DFT results

Q: What does r2SCAN+rVV10 give for a free-standing ZrO2 slab (parent phase: polar orthorhombic Pca21, orientation: (101), cation layers: 8) (c as the polar axis, uptake of 2 H2O per surface plus transfer of 1 H⁺ from the positive to the negative surface, cell area 37 Å²) (remark: not checked against measurements)?
A: The layer-averaged bond length for cation layer 7 (layer 1 at the positive polar face) is 2.151 Å and the layer-averaged bond length for cation layer 8 (layer 1 at the positive polar face) is 2.131 Å.

Q: What does r2SCAN+rVV10 give for a free-standing HfO2 slab (parent phase: polar orthorhombic Pca21, orientation: (101), cation layers: 8) (polar axis along c, under +3% biaxial strain, clean surfaces) (remark: not checked against measurements; it may have no barrier to the lower form; only metastable)?
A: The layer-averaged bond length for cation layer 7 (layer 1 at the positive polar face) is 2.088 Å and the layer-averaged bond length for cation layer 8 (layer 1 at the positive polar face) is 2.032 Å.

Q: What does r2SCAN+rVV10 give for a free-standing Hf0.5Zr0.5O2 slab (parent phase: polar orthorhombic Pca21, orientation: (100), cation layers: 12) (c-axis polarization, alternating hafnium and zirconium planes, uncovered surfaces) (remark: not checked against measurements)?
A: The layer-averaged bond length for cation layer 7 (layer 1 at the positive polar face) is 2.139 Å, the layer-averaged bond length for cation layer 8 (layer 1 at the positive polar face) is 2.138 Å, the layer-averaged bond length for cation layer 9 (layer 1 at the positive polar face) is 2.137 Å, the layer-averaged bond length for cation layer 10 (layer 1 at the positive polar face) is 2.133 Å, the layer-averaged bond length for cation layer 11 (layer 1 at the positive polar face) is 2.118 Å and the layer-averaged bond length for cation layer 12 (layer 1 at the positive polar face) is 2.051 Å.